Q: What does HSE03+SOC give for As₂Nb₃P₂Ta [Cm]?
A: The volume per atom is 16.5 Å3/atom.

Task: estimate the WC result for ZrSnO₄ (zirconium tin oxide) [I4₁/amd].
Answer: lowest optical phonon frequency at Γ (imaginary shown as negative) -43.15 1/cm

Q: What does HSE12s+SOC give for AuAl [P213] (remark: without LO-TO splitting)?
A: The maximum zone-center phonon frequency (no LO-TO splitting) is 269 1/cm.

Q: What does GGA-PBEsol give for Au₂SbSi [R3̄m]?
A: The bulk modulus is 114 GPa.

Task: estimate the GGA-PBEsol result for CoAuCu intermetallic [P3m1].
Answer: volume per atom 13.3 Å3/atom

Q: What does GGA-PBEsol give for Al₂As₃Ga₂P [Pmm2] (remark: without LO-TO splitting)?
A: The maximum zone-center phonon frequency (no LO-TO splitting) is 419 1/cm.

Experiment gives unstrained NbRuSi (TiFeSi type, oI36, Ima2) a band gap of 0 eV (a metal, no gap).
Q: What does GW (G0W0 from PBEsol) give for NbRuSi (niobium ruthenium silicide) [P6̄m2] (+3% (101̄0) biaxial strain)?
A: The calculated E_g is 0.00 eV.

Task: estimate the GGA-PBEsol result for HfIn₂Tl intermetallic [I4̄m2].
Answer: bulk modulus 82 GPa